First-principles data

Within r2SCAN on HSE06 geometries, S on Ge's site next to interstitial O in diamond-cubic Ge (Fd-3m) (at the measured lattice, charge +1, spin 1/2, about C1 symmetry, nucleus: Ge with 4 Ge at 2.44 to 2.45 Å, 3.94 Å from the atom with the most spin) (remark: the isotropic part lacks core polarization) is found to have an isotropic hyperfine coupling A_iso of the ⁷³Ge nucleus of -20.6 MHz and a b(⁷³Ge) (hyperfine tensor with A∥ = a + 2b) of -1.34 MHz.
HCl-mediated Al–P bond scission in the AlP model cluster AlCl2(H2O)-PH2 in water (pathway with the new ligand coordinating to the metal first, 3 additional explicit waters, preformed etchant complex at 1 mol/L) was studied in ωB97M-V/SMD//B3LYP-D4 (remark: this method missed its lab check; the change with temperature is unreliable; the metal has fewer neighbors than in many solids, so may react far more easily than its film; the metal may hold too few waters; ωB97M-V's barriers on metals are below measured ones), where its Δ‡G at 80 °C (greatest increase from the reactants or any preceding local minimum) equals 53.6 kJ/mol and its per-bond log10 TST rate (rate in s⁻¹) for 1 M preassociated etchant at T = 80 °C equals 4.9.
Within r2SCAN on HSE06 geometries, Mn on Si's site in zinc-blende SiGe (F-43m) (an ordered alloy, charge 0, spin 3/2, about C3v symmetry, nucleus: Si with 4 Ge at 2.38 to 2.40 Å, 3.92 Å from the atom with the most spin, mean of 3 alike) (remark: may be spin-contaminated; sensitive to the k-mesh) is found to have a Voronoi atomic spin population ρ of 0.001 electrons.
the CH3CH(CH3)OH adsorbate on Mo(110) precovered with acetylacetonate (acac) at an areal density of 2.3 nm⁻² (1.75 nm² cell, acac: acetylacetonate) was studied in rev-vdW-DF2 (remark: this method missed its lab check on clean surfaces; the layer has a lower arrangement that the search missed), where its chemisorption or physisorption energy (negative if bound) equals -0.62 eV.
A F_O center in quartz-type GeO2 (net magnetization 1 μB (q = 0), 0 μB (q = -1), metastable geometry for q = 0) was studied in HSE06 + one-dimensional multiphonon theory (remark: one charge is never the lowest (negative U); it has rearranged away from the named sites; the carrier moves to other atoms on the way, and a lower barrier may exist; one vibration describes it poorly; other routes probably dominate; depends on where the coupling is taken; such values missed their lab check badly, and real capture can be far faster), where its hole capture cross-section σ_p at 300 K via direct multiphonon emission, defect charge q = -1 before capture equals 1.4e-18 cm², its hole capture cross-section σ_p at 150 K via direct multiphonon emission, defect charge q = -1 before capture equals 5.8e-19 cm², its hole capture cross-section σ_p at 450 K via direct multiphonon emission, defect charge q = -1 before capture equals 4.8e-18 cm², its direct multiphonon rate coefficient for hole capture at T = 300 K into the defect with initial charge q = -1 equals 5.1e-12 cm³/s and its thermal activation energy of σ_p near 300 K, hole capture by the defect in charge state -1 equals 0.06 eV.
P42/nmc tetragonal Hf0.5Zr0.5O2, La on 12.5% of cation sites, compensating O vacancies on 3.12% of O sites (epitaxially strained to the (111) plane of the polar phase at -2% biaxial strain, in its own lowest-energy orientation, single Hf14Zr14La4O62 SQS) was studied in PBEsol (remark: the same calculation in r2SCAN+rVV10 missed its lab check; the tetragonal cell is distorted, and is tetragonal only on average), where its energy relative to the antipolar Pbca film equals -38.6 meV per formula unit.
Within binary-encounter-Bethe (BEB) theory on G0W0 levels//ωB97X-D3(BJ), gaseous SiH2(OH) (name: dihydrido(hydroxo)silicon) (remark: not checked against measurements) is found to have an electron collisional ionisation rate coefficient in a Maxwellian plasma with kT_e = 2 eV of 2.4e-16 m³/s, an electron collisional ionisation rate coefficient in a Maxwellian plasma with kT_e = 3 eV of 1.6e-15 m³/s, an electron collisional ionisation rate coefficient in a Maxwellian plasma with kT_e = 5 eV of 9.3e-15 m³/s and an electron collisional ionisation rate coefficient in a Maxwellian plasma with kT_e = 10 eV of 4.5e-14 m³/s.
Within HSE06 ΔSCF, a Si atom (bonded to 1 O at 1.65 Å, 2 N at 1.75 to 1.80 Å and 1 Si at 2.48 Å; 1.4 Å from the defect's centre; 3.8 Å into the amorphous Si4O5N2 from the interface) at an O vacancy (charge 0; 4.2 Å into the amorphous Si4O5N2 from the interface) in a stack of Si4O5N2 on Si(001) (remark: atoms' shifts narrowly missed their lab check; one small model of the interface; the frozen core made Si's shifts 12% too large in test molecules) is found to have a Si 2p core-level shift (CLS) referenced to the same atom in the defect-free cell of -0.37 eV.
Within transition-state theory on r2SCAN+rVV10 with PBEsol's prefactor, an isolated Au adatom at the A step of stepped Ru(0001) (square microfacet) (remark: this method missed its lab check on barriers; the slab's magnetism may be an artefact) is found to have a per-path rate constant for adatom hopping on the terrace at 25 °C of 1.5e+10 s⁻¹ and a per-path rate constant for adatom hopping on the terrace at 100 °C of 3.4e+10 s⁻¹.
Al on Hf's site in HfC (Fm-3m) was studied in r²SCAN (remark: not checked against measurements), where its Al impurity formation energy, referenced to bulk Al and bulk Hf equals 4.11 eV.
Bi on N's site in ZrN (Fm-3m) was studied in PBEsol on r2SCAN geometries (remark: not checked against measurements), where its dissolution energy of Bi with bulk Bi and N2 as reference states equals 11.31 eV.
Within HSE06-D3(BJ)//r2SCAN+rVV10, the reaction Hf-N-H* + Si2Cl6 → Hf-N-Si(SiCl3)Cl2* + HCl (next cycle's ligand exchange; following N-H* + HfCl4 → N-HfCl3* + HCl and then N-HfCl3* + NH3 → N-HfCl2(NH2)* + HCl and then N-HfCl2(NH2)* + NH3 → N-HfCl(NH2)2* + HCl and then N-HfCl(NH2)2* + NH3 → N-Hf(NH2)3* + HCl; the grafted Hf is bonded to one N and two NH2 of the surface; SiCl3 = trichlorosilyl) on beta-Si3N4 (0001) surface, 6.0 NH2/nm² + 6.0 NH/nm² (1.50 nm² simulation cell) (remark: r2SCAN+rVV10 missed its lab check on barriers; a higher saddle may lie on the way; a lower path may exist; the path ends above the lowest product, and the step's own rise may be far lower) is found to have an effective energy barrier including the desorption step (largest climb from any state to any later state) of 1.23 eV.